With PBEsol, we obtain for Ru2Ir2Co (space group R3m, no. 160) a D(E) averaged from about 0.2 eV below to about 0.2 eV above E_F of 1.103 states/eV per atom, a spin polarization ratio near the Fermi energy of -9.23 % and a maximum local spin moment of 1.325 μB.

Calculations on SnZrWS6 (space group P3m1) with r²SCAN+rVV10 yield a D(E) averaged from about 0.2 eV below to about 0.2 eV above E_F of 0.210 states/eV per atom.

With r2SCAN, we obtain for RbWN2F (space group P4/mmm, no. 123) a D(E) averaged from about 0.2 eV below to about 0.2 eV above E_F of 0.322 states/eV per atom.

With PBEsol, we obtain for TiSnS2Se2 (space group C2/m, no. 12) (+2% [010] uniaxial strain) a D(E) averaged from about 0.2 eV below to about 0.2 eV above E_F of 0.281 states/eV per atom.